{"compound": "LaY4", "space_group": "R-3m, rhombohedral", "method": "MACE-MPA-0 (machine-learned potential)", "formation energy [eV per atom]": 0.0}
{"compound": "Ag2HgSiOTe3", "space_group": "Cm, monoclinic", "method": "PBEsol", "formation energy [eV per atom]": -0.3}
{"compound": "wurtsalt ZnZrN2", "method": "r2SCAN+rVV10", "formation energy [eV per atom]": -1.2}
{"compound": "Al2Si2TeSe", "space_group": "P2/m", "method": "r2SCAN+rVV10", "formation energy [eV per atom]": -0.4}